Compound & Space group & Case & Theory & Remark & Result \\
\hline
germanium & Fd$\bar{3}$m & interstitial Au at the (111) extrinsic stacking fault, net charge +1 e & PBEsol on rescaled r2SCAN geometries (VASP) & not checked against measurements; the reference site may not be converged & E$_{seg}$ at the lowest-energy site in or beside the fault (negative means bound) -0.114 eV \\
substitutional P on the Ti site 4.2 Å below the Si-terminated C49-TiSi$_{2}$(021) surface & - & axes a < c < b, P relaxes off the site & r2SCAN+rVV10 on rescaled rev-vdW-DF2 geometries & the same calculation in rev-vdW-DF2 missed its lab check on pure metals; the real surface would probably be partly covered by its own adatoms; reference state: metastable, as a structure with a displaced host atom lies over 1 eV lower & E$_{segr}$ from a like site at 4.5 Å depth to this site (negative if exothermic) -0.51 eV \\
Rh & Fm-3m & Ti on Rh's site at the top of the slip by 1/6[11-2] on (111) & PBEsol on r2SCAN geometries & not checked against measurements & E$_{seg}$ at the site nearest the fault plane, negative for binding 0.000 eV; minimum segregation energy among sites near the fault, negative if attractive -0.128 eV \\
elemental ruthenium & P6$_{3}$/mmc & interstitial boron atom at an I₂-type stacking fault on (0001) & RPBE on r2SCAN geometries & not checked against measurements & segregation energy at the lowest-energy site in the fault (negative = bound) -1.456 eV \\
gallium monophosphide & F$\bar{4}$3m & Sc substituting for Ga at the (110) antiphase boundary, with an in-plane translation away from the ideal structure, q = 0 & PBEsol on rescaled r2SCAN geometries (VASP) & not checked against measurements; the reference site may not be converged & E$_{seg}$ at the site nearest the fault plane, negative for binding 0.719 eV; minimum segregation energy among sites near the fault, negative if attractive -0.166 eV \\
copper & Fm$\bar{3}$m & Cu-site Os at the energy barrier top for 1/2[1$\bar{1}$0] shear on (110) & PBEsol on r2SCAN geometries & not checked against measurements & E$_{seg}$ at the site nearest the fault plane, negative for binding 0.303 eV; minimum segregation energy among sites near the fault, negative if attractive 0.015 eV \\
aluminum monophosphide & F$\bar{4}$3m & substitutional Si on the Al site at the (111) intrinsic stacking fault, net charge +1 e & PBEsol on rescaled r2SCAN geometries (VASP) & not checked against measurements; uncertain by about 0.005 eV from the potential step across the fault & dopant segregation energy at the site closest to the fault plane, taken from the side of the polar fault with the lower dopant energy, negative values meaning segregation is favored 0.054 eV; dopant segregation energy at the most favorable site near the fault, taken from the side of the polar fault with the lower dopant energy, negative values meaning segregation is favored 0.011 eV \\
aluminium arsenide & F$\bar{4}$3m & substitutional C on the Al site at the (111) intrinsic stacking fault, net charge +1 e & HSE06 on r2SCAN geometries & not checked against measurements & dopant segregation energy at the site closest to the fault plane, taken from the side of the polar fault with the lower dopant energy, negative values meaning segregation is favored 0.029 eV; dopant segregation energy at the most favorable site near the fault, taken from the side of the polar fault with the lower dopant energy, negative values meaning segregation is favored -0.022 eV \\
GaN & P63mc & B on Ga's site at the prismatic stacking fault on (11-20), with a shift of 1/2[1-101], charge 0 & HSE06 on r2SCAN geometries & not checked against measurements & E$_{seg}$ at the site nearest the fault plane, negative for binding -0.090 eV; minimum segregation energy among sites near the fault, negative if attractive -0.283 eV \\
Pt & Fm-3m & Bi on Pt's site at the intrinsic stacking fault on (111) & r2SCAN & not checked against measurements & E$_{seg}$ at the site nearest the fault plane, negative for binding -0.344 eV \\
Pt in place of one Co atom 3.0 Å below the Co/Si-terminated CoSi(100) surface & - & - & RPBE on rescaled rev-vdW-DF2 geometries & the same calculation in rev-vdW-DF2 missed its lab check on pure metals & E$_{segr}$ from a like site at 4.3 Å depth to this site (negative if exothermic) -0.13 eV \\
gallium monoarsenide & F$\bar{4}$3m & substitutional Fe on the Ga site at the (111) intrinsic stacking fault, net charge 0 e & HSE06 on r2SCAN geometries (VASP) & not checked against measurements & E$_{seg}$ at the site nearest the fault plane, negative for binding -0.034 eV \\
carborundum & P6$_{3}$mc & vanadium substituting for silicon at a (0001) quadruple Shockley-type stacking fault, (4,4) in Zhdanov notation,, 4H stacking, Zhdanov indices ordered towards the Si face, total charge +1 e & HSE06 on r2SCAN geometries (VASP) & not checked against measurements; uncertain by about 0.01 eV from the potential step across the fault & energy change on moving the guest from a bulk cubic site on its lower-energy side of the polar fault to the site nearest the fault plane (negative if bound) 0.109 eV; energy change on moving the guest from a bulk cubic site on its lower-energy side of the polar fault to the lowest-energy site near the fault (negative if bound) 0.072 eV \\
zinc monoxide & P6$_{3}$mc & Ag substituting for Zn at a prismatic stacking fault (PSF) on (11$\bar{2}$0), shift vector 1/2[1$\bar{1}$01], supercell charge -1 & r2SCAN & not checked against measurements & E$_{seg}$ at the site nearest the fault plane, negative for binding -0.366 eV \\
Ta in place of one Si atom 1.5 Å below the Si-terminated IrSi(011) surface & - & axes b < a < c & r2SCAN+rVV10 on rescaled rev-vdW-DF2 geometries & the same calculation in rev-vdW-DF2 missed its lab check on pure metals; a whole plane shifted sideways, so it may depend on the slab's size; reference state: a whole plane shifted sideways, so it may depend on the slab's size & E$_{segr}$ from a like site at 4.5 Å depth to this site (negative if exothermic) 0.11 eV \\
GaSb & F-43m & Tl on Ga's site at the antiphase boundary on (110), charge 0 & r2SCAN (VASP) & not checked against measurements & E$_{seg}$ at the site nearest the fault plane, negative for binding -0.072 eV \\
Ag & Fm-3m & Cr on Ag's site at the intrinsic stacking fault on (111) & RPBE on r2SCAN geometries & not checked against measurements & E$_{seg}$ at the site nearest the fault plane, negative for binding 0.006 eV; minimum segregation energy among sites near the fault, negative if attractive 0.001 eV \\
carbon & Fd$\bar{3}$m & N substituting for C at the (111) coherent twin boundary, net charge +1 e & HSE06 on r2SCAN geometries & not checked against measurements & E$_{seg}$ at the site nearest the fault plane, negative for binding 0.013 eV; minimum segregation energy among sites near the fault, negative if attractive -0.002 eV \\
Au & Fm-3m & Ir on Au's site at the intrinsic stacking fault on (111) & PBEsol on rescaled r2SCAN geometries (VASP) & not checked against measurements & E$_{seg}$ at the site nearest the fault plane, negative for binding 0.104 eV; minimum segregation energy among sites near the fault, negative if attractive 0.007 eV \\
zinc monoselenide & F$\bar{4}$3m & Na interstitial at the (111) intrinsic stacking fault, net charge +1 e & r2SCAN & not checked against measurements & minimum segregation energy over sites in the planar fault, for the side of the polar fault on which the defect has the lower energy, negative if bound to the fault -0.327 eV \\
rhenium & P6$_{3}$/mmc & Pd substituting for Re at the I2 intrinsic stacking fault on (0001) & RPBE on r2SCAN geometries & not checked against measurements & E$_{seg}$ at the site nearest the fault plane, negative for binding 0.171 eV; minimum segregation energy among sites near the fault, negative if attractive 0.004 eV \\
iridium & Fm$\bar{3}$m & Ir-site Mo at the energy barrier top for 1/6[11$\bar{2}$] shear on (111) & PBEsol on r2SCAN geometries & not checked against measurements & E$_{seg}$ at the site nearest the fault plane, negative for binding 0.053 eV; minimum segregation energy among sites near the fault, negative if attractive -0.151 eV \\
aluminium nitride & P6$_{3}$mc & In_Al at the (0001) I1 stacking fault, net charge 0 e & PBEsol on r2SCAN geometries & not checked against measurements & E$_{seg}$ at the site nearest the fault plane, negative for binding -0.079 eV; minimum segregation energy among sites near the fault, negative if attractive -0.106 eV \\
molybdenum & Im$\bar{3}$m & Mo-site W at the energy barrier top for 1/2[11$\bar{1}$] shear on (112) & PBEsol on r2SCAN geometries & not checked against measurements & E$_{seg}$ at the site nearest the fault plane, negative for binding 0.083 eV; minimum segregation energy among sites near the fault, negative if attractive 0.021 eV \\